First-principles data

Task: estimate the a fit to the RPA's screening (on r²SCAN's bands) result for tetragonal AlGaAg2Se4 in I-4.
Answer: screening parameter μ 1.21 Å⁻¹

Q: What does a fit to the RPA's screening (on r²SCAN's bands) give for zinc-blende CdTe in F-43m?
A: The screening parameter μ is 1.13 Å⁻¹.

Task: estimate the a fit to the RPA's screening (on r²SCAN's bands) result for monoclinic Nb2TiZnO8 in P2.
Answer: screening parameter μ 1.44 Å⁻¹

Q: What does a fit to the RPA's screening (on r²SCAN's bands) give for monoclinic AsSe2 in C2?
A: The screening parameter μ is 1.16 Å⁻¹.

Task: estimate the a fit to the RPA's screening (on r²SCAN's bands) result for Ba3Si2As4 in C2/c.
Answer: screening parameter μ 1.16 Å⁻¹

Q: What does a fit to the RPA's screening (on r²SCAN's bands) give for garnet-type Sc2Sr3Ge3O12?
A: The screening parameter μ is 1.40 Å⁻¹.

Task: estimate the a fit to the RPA's screening (on r²SCAN's bands) result for orthorhombic K2SiAs2 in Ibam.
Answer: screening parameter μ 1.11 Å⁻¹

Q: What does a fit to the RPA's screening (on r²SCAN's bands) give for tetragonal Hf2Y2O5Se2 in I4/mmm?
A: The screening parameter μ is 1.32 Å⁻¹.